Computed values

- LaBi3Se6 (space group P2_1/m), interstitial Bi: r2SCAN+rVV10 with HSE06 band edges (remark: further charges may be stable) (3+/2+) triple donor level above the valence band 0.93 eV, (3+/2+) triple donor level below the conduction band 0.65 eV, (2+/+) double donor level above the valence band 0.96 eV, (2+/+) double donor level below the conduction band 0.61 eV, (+/0) donor level above the valence band 1.57 eV, (+/0) donor level below the conduction band 0.00 eV
- BeSnSb2 (space group I-42d), (101) face, outermost layer a half-occupied layer of Sb, subsurface Sn, from the bulk band edges: r2SCAN+rVV10 valence band maximum below the vacuum level 4.46 eV